TiFeBiPbO$_6$ in R3 (start: r²SCAN) was studied in DFT (r2SCAN), where its band gap of the r2SCAN starting point for G0W0 equals 1.92 eV.
PdNiO$_3$ in R$\bar{3}$ (start: r²SCAN) was studied in DFT (r2SCAN), where its band gap of the r2SCAN starting point for G0W0 equals 1.40 eV.